First-principles data

- RuCo6 (C2/m), +1% equibiaxial strain in (100): MACE-MPA-0 (machine-learned potential) energy relative to the unstrained cell 2.142 meV/atom, mean in-plane stress, positive in tension 2.942 GPa
- ordered Cu2ZrTe2.5S0.5 (Cm), +1.5% equibiaxial strain in (001): PBEsol energy relative to the unstrained cell 3.044 meV/atom, mean in-plane stress, positive in tension 1.413 GPa